| Compound | Case | Method | Shortest Ge–C distance [Å] |
|---|---|---|---|
| gaseous Ge(MeCp)2⁻ | doublet, rearranged, anion of: bis(methylcyclopentadienyl)germanium | ωB97X-D3(BJ) | 2.140 |